compound; space group; theory; remark; calculated band gap [eV]
mullite-type NdMn2O5; -; hybrid DFT (HSE06); 4f levels left out; 3.11
triclinic Nd5 O12 V2; P-1, no. 2; r²SCAN+U; 4f levels left out; 0.97
tetragonal Bi1 Sb5 Sn4; I4/mmm, no. 139; r²SCAN+rVV10; -; 0.00
monoclinic Bi1 Cl4 I1; C2/c, no. 15; hybrid DFT (HSE06); -; 3.16
monoclinic Ca1 F10 Mn2; C2, no. 5; hybrid DFT (HSE06); -; 4.02
Rb2W2O7; P21/c; DFT (r2SCAN); -; 2.97
trigonal Am2 O2 Se1; P-3m1, no. 164; hybrid DFT (HSE06); -; 1.10
rhombohedral B2 Ni1 O6 Pd1; R-3, no. 148; hybrid DFT (HSE06); -; 3.06